DFT results

## amorphous TiSi2O6, one NH3 molecule, at one cell's bottleneck, in a ring of 1 Ti, 5 Si and 6 O atoms, centred 1.66 Å from the nearest atom of the undisturbed glass, closest contact H to O 1.76 Å
r2SCAN+rVV10 results
remark: a learned potential made the glass; one of the path's saddles is unconfirmed, so the barrier may be too low; a lower path may be missing
length of the activated jump: 4.5 Å
largest shift in position of a glass atom from before to after the hop: 0.6 Å
energy barrier for that single jump from its higher-energy side at coarser settings: 0.95 eV
migration energy E<sub>m</sub> for that individual jump from its deeper side, computed with coarser settings: 1.43 eV

## amorphous La2Si2O7, one triplet O2 molecule, at one cell's bottleneck, in a ring of 2 La, 2 Si and 4 O atoms, centred 2 Å from the nearest atom of the undisturbed glass, closest contact O to O 2.37 Å
r2SCAN+rVV10 results
remark: a learned potential made the glass; bonds of the glass change; the search can miss sites where the gas takes an electron or reacts; a lower path may be missing
length of the activated jump: 2.7 Å
largest shift in position of a glass atom from before to after the hop: 0.4 Å
energy barrier for that single jump from its higher-energy side at coarser settings: 0.09 eV
migration energy E<sub>m</sub> for that individual jump from its deeper side, computed with coarser settings: 0.59 eV

## amorphous InGaZnO4, one Ar atom, at one cell's bottleneck, in a ring of 1 Ga, 2 In, 2 Zn and 5 O atoms, centred 1.79 Å from the nearest atom of the undisturbed glass, closest contact Ar to In 2.54 Å
r2SCAN+rVV10 results
remark: a learned potential made the glass; bonds of the glass change; one of the path's saddles is unconfirmed, so the barrier may be too low; a lower path may be missing
length of the activated jump: 1.8 Å
largest shift in position of a glass atom from before to after the hop: 2.6 Å
energy barrier for that single jump from its higher-energy side at coarser settings: 0.73 eV
migration energy E<sub>m</sub> for that individual jump from its deeper side, computed with coarser settings: 1.60 eV